{"compound": "Al2NiIr2MnZr2", "space_group": "P-4m2", "method": "DFT (r2SCAN)", "density of states within about 0.4 eV of the Fermi level [states/eV per atom]": 0.517}
{"compound": "GaAl3N2PSb", "space_group": "Amm2", "method": "hybrid DFT (HSE06)", "calculated band gap [eV]": 0.00}
{"compound": "TaSn3S4Se4", "space_group": "P2/m", "method": "optB88-vdW", "density of states within about 0.4 eV of the Fermi level [states/eV per atom]": 0.203}
{"compound": "Sn3Ge4C", "space_group": "P3m1", "system": "(11-20) surface, 8.1 Å film", "method": "DFT (PBEsol)", "work function [eV]": 4.52}
{"compound": "MnCr2GeTe6", "space_group": "R3", "system": "Sn substituting for Cr (site 1 of 2), 1 in 6", "method": "DFT (PBEsol)", "density of states within about 0.4 eV of the Fermi level [states/eV per atom]": 0.487, "spin polarisation near the Fermi level [%]": 20.43, "net spin moment of the cell [μB]": 23.46, "largest spin moment on one atom [μB]": 3.343}
{"compound": "Ge2As2Te5", "space_group": "P-3m1", "method": "DFT (LDA)", "calculated widest gap near the Fermi level [eV]": 0.245, "calculated gap between filled and empty levels [eV]": 0.245}
{"compound": "Al2W3Zr3C4", "space_group": "P3m1", "system": "neutral W antisite on the Zr site (W_Zr) (site 3 of 3), 48-atom supercell", "method": "DFT (r2SCAN)", "mean outward shift of the defect site's first shell of neighbours [Å]": -0.072, "largest shift of a host atom [Å]": 0.100}
{"compound": "PdRuP", "space_group": "F-43m", "method": "DFT (PBEsol)", "elastic constant C44 [GPa]": 60.41, "Poisson's ratio (Hill average)": 0.325, "longitudinal speed of sound in a polycrystal [km/s]": 6.207, "transverse speed of sound in a polycrystal [km/s]": 3.159, "elastic Debye temperature [K]": 436.3}
{"compound": "BiCa3O6", "space_group": "R-3", "system": "neutral vacant Bi site (Va_Bi) (site 2 of 2), 40-atom cell, μ_i = μ_i(pure element)", "method": "vdW-DF3-opt2", "remark": "doubtful: it includes the strain energy of another functional's geometry", "formation energy [eV]": 4.07}
{"compound": "WSnS4", "space_group": "Pmmn", "system": "sheet, 4 layers", "method": "r2SCAN+rVV10", "cleavage energy [J/m2]": 0.37}
{"compound": "Rb4AlInGa4", "space_group": "Imm2", "method": "hybrid DFT (HSE06)", "density [g/cm³]": 3.983, "mean distance to the nearest neighbour [Å]": 2.997, "lattice constant a [Å]": 6.302, "lattice constant b [Å]": 15.57, "lattice constant c [Å]": 6.479, "mean distance from Al to its 4 nearest neighbours [Å]": 2.644}
{"compound": "Au2SnSb", "space_group": "R3m", "system": "(11-20) surface, 8.3 Å film", "method": "MS-B86bl", "calculated band gap [eV]": 0.00}